1. low-density a-InGaZnO₄ model with ρ = 5.24 g·cm⁻³, O atom (neighbours Ga at 1.83 Å (which has 4 O), In at 1.99 Å (4 O), Zn at 2.04 Å (4 O); 2.85 Å from the defect) at an O vacancy (charge 0; the missing O was bonded to 2 In and 1 Zn; nearest metals In at 1.8 Å, Zn at 2.1 Å, In at 2.5 Å, Ga at 3.1 Å and Ga at 3.6 Å), 1 eV broadening, energies calibrated against the measured ZnO peak: r2SCAN with half a core hole (remark: such values missed their lab check; a learned potential made the glass) onset of the O K-edge absorption (where the cross-section reaches 0.25 Mb) 530.81 eV, centroid of the O K-edge absorption (over 528 to 548 eV) 538.71 eV, peak energy of the O K-edge absorption (1st of 4 peaks) 531.5 eV, peak energy of the O K-edge absorption (2nd of 4 peaks) 535.7 eV, peak energy of the O K-edge absorption (3rd of 4 peaks) 538.8 eV, peak energy of the O K-edge absorption (4th of 4 peaks) 540.9 eV